Calculations on AgSeF5 (Cc) with HSE06 yield an E_form of -1.56 eV/atom.
Calculations on Ni4MnFe3 (I4/mmm) with HSE06 (remark: doubtful: it includes the strain energy of another functional's geometry) yield an E_form of -0.08 eV/atom.
With r2SCAN, we obtain for Sc3HfCu2 (P4/mmm) an E_form of -0.16 eV/atom.
With HSE06, we obtain for Zr4Rh4In3Ga (Imm2) (remark: doubtful: it includes the strain energy of another functional's geometry) an E_form of -0.67 eV/atom.
With r2SCAN, we obtain for a 2D form of V₂PtS₆ (C2/m) (1 layer) (remark: doubtful: it includes the strain energy of another functional's geometry) an E_form of -0.76 eV/atom.
Calculations on Al₂GaAuLa (Imm2) with PET-OMat-S (machine-learned potential) yield an E_form of -0.65 eV/atom.
With PBEsol, we obtain for TiCsO₆I (P312) an E_form of -1.64 eV/atom.
Calculations on SnPdAg₂ (P6̄m2) with r2SCAN yield an E_form of 0.13 eV/atom.
With HSE06, we obtain for Ga6In2As7Sb (Cm) an E_form of -0.39 eV/atom.
With r2SCAN+D3(BJ), we obtain for In₃Ag (P6̄m2) an E_form of 0.05 eV/atom.
Calculations on a sheet of HfVS2Se2 (C2/m) (1 layer) with MACE-MPA-0 (machine-learned potential) (remark: doubtful: it includes the strain energy of another functional's geometry) yield an E_form of -1.09 eV/atom.
With WC, we obtain for ordered Hf₀.₅Ti₀.₅V₅ (C2/m) (remark: doubtful: it includes the strain energy of another functional's geometry) an E_form of 0.09 eV/atom.
Calculations on InAl₇Ir₂Ba₂ (P2/m) with r2SCAN yield an E_form of -0.53 eV/atom.
With PET-OMat-S (machine-learned potential), we obtain for PdNi₃Rh₈Ti₄ (I4/mmm) an E_form of -0.59 eV/atom.
With r2SCAN, we obtain for HfPtPd2 (P4/mmm) an E_form of -0.99 eV/atom.
With r2SCAN+rVV10, we obtain for NbVO5 (Pnma) (remark: doubtful: it includes the strain energy of another functional's geometry) an E_form of -2.72 eV/atom.